First-principles data

Compound; Case; Method; Remark; Mean bond length of Na [Å]; Shortest bond of Na [Å]; Effective coordination number of Na; Largest displacement of Na from its ideal site [Å]; Mean bond length of Ca [Å]; Shortest bond of Ca [Å]
CaTiO3 (perovskite, 8 f.u. cell, 2 Na in place of Ca, 2 Nb in place of Ti); stress-free P1 structure, one SQS configuration; r2SCAN+rVV10; not checked against measurements; 2.512; 2.308; 7.1; 0.13; 2.461; 2.299